Calculated properties

crystal, symmetry, case, functional, remark, result
gas-phase reaction TaI5 + H2 → TaHI4 + HI, -, -, transition-state theory on CCSD(T)//PBE0-D3(BJ), not checked against measurements; the saddle lies below the separated products, log10 of the rate per molecule in s⁻¹ under 100 Pa of the co-reactant (200 °C) -6.6; log10 of the rate per molecule in s⁻¹ under 100 Pa of the co-reactant (300 °C) -4.8; log10 of the rate per molecule in s⁻¹ under 100 Pa of the co-reactant (400 °C) -3.6
the aqueous cleavage of the Si-Si bond of SiH3-SiH3 (a cluster model of silicon) by HF2⁻ with NH4⁺, -, "3 further explicit waters, etchant at 1 mol/L, its parts already together, associative path", ωB97M-V/C-PCM//B3LYP-D4, this method missed its lab check; the change with temperature is unreliable, "log10 of the Eyring rate per bond in s⁻¹ (80 °C, 1 mol/L of preassociated etchant) -4.2"
"free-standing ZrO₂ slab (parent phase: cubic Fm-3m, orientation: (110), cation layers: 12)", -, "unpassivated, symmetry enforced", r2SCAN+rVV10, not checked against measurements; keeps its phase only while its symmetry is held, "spacing between cation layers 1 and 2 (counted from the surface, mean of both faces) 1.375 Å; spacing between cation layers 2 and 3 (counted from the surface, mean of both faces) 2.081 Å; spacing between cation layers 3 and 4 (counted from the surface, mean of both faces) 1.653 Å; spacing between cation layers 4 and 5 (counted from the surface, mean of both faces) 1.889 Å; spacing between cation layers 5 and 6 (counted from the surface, mean of both faces) 1.736 Å; spacing between cation layers 6 and 7 (counted from the surface, mean of both faces) 1.849 Å"
the gas-phase dissociative electron attachment e⁻ + Ru(allyl)Cl(CO)3 → RuCl(CO)3 + allyl⁻, -, -, r2SCAN-D4//ωB97X-D3(BJ), not checked against measurements, thermochemical threshold energy at 0 K 2.12 eV
"Ru (0001), bare", -, "bis(cyclopentadienyl)ruthenium adsorbed on a full inhibitor layer of ethanol (bound by EtOH → C2H5O* + ½ H2; 5.7 per nm²), less one molecule per cell,, in-plane cell area 1.57 nm²", r2SCAN+rVV10, not checked against measurements, molecular adsorption energy (negative if bound) -0.66 eV
amorphous Ta₂O₅ with 4.7 OH/nm², -, "reaction O-H* + HfCp(OMe)3 → O-Hf(C5H5)(OMe)2* + MeOH (HfCp(OMe)3 = (cyclopentadienyl)trimethoxohafnium), in-plane cell area 1.27 nm²", r2SCAN+rVV10, one patch of a glass that a learned potential made; the slab has a lower form, Bader charge of the reacting H atom at the transition state 0.64 e; Bader charge of the reacting Hf atom at the transition state 2.54 e
the gas-phase dissociation Al(NCO) → Al + NCO, -, -, ωB97M-V//ωB97X-D3(BJ), not checked against measurements, bond dissociation energy at 0 K 5.35 eV
decomposition of surface-bound SiHCH₃ to CH₃* and SiH* on Ru/Si-terminated CsCl-type RuSi (110), -, -, harmonic transition-state theory on r2SCAN+rVV10//rev-vdW-DF2, the same calculation in rev-vdW-DF2 missed its lab check on barriers, "log10 of the forward rate constant in s⁻¹ (200 °C) -0.9; log10 of the forward rate constant in s⁻¹ (300 °C) 1.4; log10 of the forward rate constant in s⁻¹ (400 °C) 3.1; log10 of the backward rate constant in s⁻¹ (300 °C, per site at unit coverages) 9.5"
"amorphous multicomponent oxide with In, Ga and Zn cations in a mole ratio of 2:3:1", -, "O atom (bonded to 1 In and 2 Ga; 3.30 Å from the defect) at an O vacancy holding one H (charge -1; as H on metal; the missing O was bonded to 1 In and 2 Ga; nearest metals Ga at 1.6 Å, Ga at 2.2 Å, In at 2.5 Å, Ga at 2.7 Å and Ga at 3.5 Å)", r²SCAN, "such values missed their lab check; a learned potential made the glass; it may ionize in a larger cell; metals trap two of the electrons, and in HSE06 such forms are almost never as stable as charge +1", quadrupole coupling C_Q of ¹⁷O -3.59 MHz; field-gradient asymmetry η 0.40
amorphous phase of InGaZnO₄ (270 K/ps quench), -, "O atom (bonded to 2 In and 2 Zn; 2.85 Å from the defect) at interstitial H (charge +1; as a hydroxyl; nearest metals Zn at 2.3 Å, In at 2.6 Å, Ga at 2.6 Å, Zn at 2.7 Å and In at 3.0 Å)", r²SCAN, such values missed their lab check; a learned potential made the glass, quadrupole coupling C_Q of ¹⁷O 2.35 MHz; field-gradient asymmetry η 0.39
gas-phase dissociative electron attachment e⁻ + InEtCl → InEt⁻ + Cl, -, -, r2SCAN-D4//ωB97X-D3(BJ), not checked against measurements, thermochemical threshold energy at 0 K 2.77 eV
cubic In₂O₃, -, "vacancy on the indium sublattice, charge -2, spin 1/2, on the In site with 6 O at a mean 2.19 Å, about C1 symmetry, nucleus: O with 3 In at 2.09 to 2.15 Å, 3.04 Å from the atom with the most spin", HSE06, this charge is never the stable one, net p spin on the atom (in its PAW sphere) 0.039 electrons
one Na atom on free-standing graphene with a six-atom hole (one ring) whose 6 rim atoms each carry one H, -, -, rev-vdW-DF2 on r2SCAN+rVV10 geometries, not checked against measurements, barrier to pass through the sheet from where it lands 1.00 eV
monoclinic Nb₂Te₃, C2/m, "crystal structure from r²SCAN, cell edges b, c, a in order of increasing length", PBEsol + Boltzmann transport with a constant relaxation time, "the same calculation in r2SCAN missed its lab check on Hall coefficients for a constant mean free path; without dispersion, so weakly bound layers or chains may lie too far apart; the mean Hall coefficient's sign depends on the scattering that is assumed; so anisotropic that a polycrystal's value can lie far from the mean", ordinary weak-field Hall coefficient at 295 K (negative if electron-like) (averaged over directions) 0.151 ×10⁻¹⁰ m³/C
Ti_Zr in free-standing monolayer 1T-ZrSe₂, -, -, HSE06, -, most stable charge with Fermi level in mid gap 0.00 e; highest stable charge 0.00 e; lowest stable charge -1 e
the gas-phase reaction Co(CF3)(CO)4 → Co(CO)4 + CF3, -, -, r2SCAN-D4//PBE0-D3(BJ), -, bond dissociation enthalpy at 298 K 203.3 kJ/mol